DFT results

| crystal | symmetry | case | theory | result |
|---|---|---|---|---|
| FeRh<sub>2</sub>In | Fm-3m | - | MACE-MPA-0 (machine-learned potential) | formation energy -0.23 eV/atom |
| ordered Cd<sub>0.5</sub>Hg<sub>0.5</sub>S | R3m | in the unit cell of CdHgSe<sub>2</sub> | r²SCAN+SOC | calculated band gap 0.27 eV |